Task: estimate the r2SCAN meta-GGA result for BiPd₆Tm (Fm-3m) (remark: with spin-orbit coupling).
Answer: energy above competing phases 32 meV/atom

Task: estimate the HSE06 hybrid DFT result for InBiO₄ (P2/c) (remark: with spin-orbit coupling).
Answer: energy above competing phases 69 meV/atom